* hydroxylated α-cristobalite SiO2(101) (single silanols, 4.9 OH/nm²), band of the rock of CH3 bonded to N (mixed with the antisymmetric N-C stretch of CH3 bonded to N; the 3rd highest in wavenumber of 3 such; 6 modes per cell) at the reacting site after the step La-O-H* + Hf(NMe2)4 → La-O-Hf(NMe2)3* + HNMe2 (earlier: LaCp3 binds at O-H and loses Cp as CpH, then H2O replaces the grafted group's Cp with OH, releasing CpH (twice)), 1.6 nm² cell: r2SCAN+rVV10 (remark: such values missed their lab check in r2SCAN+rVV10; other bonds also changed, which the equation doesn't show; the product may have lower forms) intensity-weighted band center in the harmonic approximation 1080 cm^-1, harmonic freq. (deuterated, H → D) 833 cm^-1